## Si-O scission by HF with H<sub>3</sub>PO<sub>4</sub> (aqueous, SiO<sub>2</sub> modeled as the cluster Si(OSiH<sub>3</sub>)<sub>3</sub>-OSiH<sub>3</sub>), 3 more waters included explicitly, 1 mol dm⁻³ etchant with its components already associated, proceeds associatively
PBE0-D3(BJ)/SMD//B3LYP-D4 results
remark: this method missed its lab check
G<sub>rel</sub> of the reactant complex (RC) at 25 °C, with the infinitely separated reactants set to zero: 35.6 kJ/mol
G(TS1) − G(separated reactants) for Si–F bond formation with H transfer at 25 °C: 75.6 kJ/mol
free energy of intermediate 1 (adduct) at 25 °C with respect to the separated reactants: 56.6 kJ/mol
G(TS2) − G(separated reactants) for H transfer at 25 °C: 56.4 kJ/mol
free energy of intermediate 2 (an adduct) with respect to the isolated reactants at 25 °C: 55.9 kJ/mol
free energy of the third transition state (Si-O bond breaking) with respect to the isolated reactants at 25 °C: 60.7 kJ/mol

## cleavage of the Hf–O bond by aqueous F⁻ in the Hf(OH)<sub>3</sub>-OHf(OH)<sub>3</sub> cluster model of HfO<sub>2</sub>, 3 additional explicit water molecules, 1 M etchant, pathway in which the metal first binds the incoming group
LC-ωPBE-D3(BJ)/SMD//B3LYP-D4 results
remark: this method missed its lab check; includes the metal's uptake of water; the metal may hold too few waters; forms with a further bridge, which can be much lower, were left out
G<sub>rel</sub> of the reactant complex (RC) at 25 °C, with the infinitely separated reactants set to zero: -61.6 kJ/mol
relative Gibbs energy of TS1 (Hf-F formation, 25 °C, separated reactants taken as zero): -55.0 kJ/mol
ΔG(INT) relative to isolated reactants (bond unbroken, new metal-bound group other than H₂O, T = 25 °C): -127.9 kJ/mol
relative free energy of TS2 at 25 °C (Hf-O cleavage, separated reactants taken as zero): -68.4 kJ/mol
product-complex free energy at 25 °C, referenced to the free reactants: -75.0 kJ/mol

## aqueous cleavage of the Si-O bond of SiH2(SiH3)-OH (a cluster model of silicon) by OH⁻, 3 extra explicit H2O, [etchant] = 1 M, associative pathway
PBE0-D3(BJ)/SMD//B3LYP-D4 results
remark: this method missed its lab check
G<sub>rel</sub> of the reactant complex (RC) at 25 °C, with the infinitely separated reactants set to zero: -11.2 kJ/mol
relative Gibbs energy of TS1 (Si-O formation, 25 °C, separated reactants taken as zero): 42.1 kJ/mol
ΔG of the adduct intermediate with respect to the separate reactants at 25 °C: 17.1 kJ/mol
relative free energy of TS2 at 25 °C (Si-O cleavage, separated reactants taken as zero): 39.1 kJ/mol
product-complex free energy at 25 °C, referenced to the free reactants: -16.3 kJ/mol

## acid-mediated hydrolysis of the silicon–bromine bond by aqueous H<sub>3</sub>O⁺ on a halogen-etched silicon surface modeled as a Si(SiH<sub>3</sub>)<sub>3</sub>–Br cluster, no further explicit waters, etchant at 1 mol/L, direct path with no adduct
ωB97M-V/SMD//B3LYP-D4 results
remark: this method missed its lab check; with so few waters the separated reactants lie too high, so the etchant seems too reactive
G<sub>rel</sub> of the reactant complex (RC) at 25 °C, with the infinitely separated reactants set to zero: 29.2 kJ/mol
Gibbs energy at 25 °C of the activated complex (forming Si···O, breaking Si···Br, transfer of H) minus that of the isolated reactants: 198.7 kJ/mol
product-complex free energy at 25 °C, referenced to the free reactants: 71.4 kJ/mol

## the aqueous cleavage of the In-O bond of In(OH)F(H2O)-OIn(OH)2(H2O) (a cluster model of In2O3) by H3PO4, 3 further explicit waters, etchant at 1 mol/L, a path on which the metal first binds the new group
PBE0-D3(BJ)/SMD//B3LYP-D4 results
remark: this method missed its lab check; includes the metal's uptake of water; the metal may hold too few waters; forms with a further bridge, which can be much lower, were left out
G<sub>rel</sub> of the reactant complex (RC) at 25 °C, with the infinitely separated reactants set to zero: -93.4 kJ/mol
relative Gibbs energy of TS1 (In-O formation, 25 °C, separated reactants taken as zero): -74.2 kJ/mol

## aqueous cleavage of the Si-O bond of Si-OH at a corner of the cage Si4O6, whose other corners bear H (a cluster model of SiO2) by water (helped by H3PO4), 3 extra explicit H2O, [etchant] = 1 M, associative pathway
r²SCAN-D4/SMD//B3LYP-D4 results
remark: this method missed its lab check
G<sub>rel</sub> of the reactant complex (RC) at 25 °C, with the infinitely separated reactants set to zero: 8.1 kJ/mol
relative Gibbs energy of TS1 (Si-O formation, 25 °C, separated reactants taken as zero): 44.8 kJ/mol
free energy of intermediate 1 (adduct) at 25 °C with respect to the separated reactants: 32.4 kJ/mol
G(INT3, adduct) − G(separated reactants) at 25 °C: 32.3 kJ/mol
Gibbs free energy change at 25 °C on going from the separated reactants to transition state 4 (breaking of the Si-O bond): 43.6 kJ/mol
product-complex free energy at 25 °C, referenced to the free reactants: 11.4 kJ/mol

## the aqueous cleavage of the Ge-Ge bond of Ge(GeH3)(OH)2-GeH3 (a cluster model of germanium) by water, 1 further explicit water, in pure water, direct path with no adduct
LC-ωPBE-D3(BJ)/SMD//B3LYP-D4 results
remark: this method missed its lab check
G<sub>rel</sub> of the reactant complex (RC) at 25 °C, with the infinitely separated reactants set to zero: 16.2 kJ/mol
transition-state Gibbs energy measured from the separated reactants, for formation of the Ge-O bond, breaking of the Ge-Ge bond and transfer of H, 25 °C: 169.6 kJ/mol
product-complex free energy at 25 °C, referenced to the free reactants: 6.4 kJ/mol

## aqueous Ti-O scission with HF as the etching species (Ti(OH)<sub>3</sub>-OTi(OH)<sub>3</sub> cluster for TiO<sub>2</sub>), 1 additional explicit water molecule(s), 1 M etchant, pathway starting with coordination of the new group to the metal
PBE0-D3(BJ)/SMD//B3LYP-D4 results
remark: this method missed its lab check; includes the metal's uptake of water; the metal may hold too few waters; forms with a further bridge, which can be much lower, were left out
G<sub>rel</sub> of the reactant complex (RC) at 25 °C, with the infinitely separated reactants set to zero: 6.2 kJ/mol
ΔG(INT) relative to isolated reactants (bond unbroken, new metal-bound group other than H₂O, T = 25 °C): -22.4 kJ/mol
relative free energy of TS2 at 25 °C (Ti-O cleavage, separated reactants taken as zero): 34.0 kJ/mol
product-complex free energy at 25 °C, referenced to the free reactants: 5.0 kJ/mol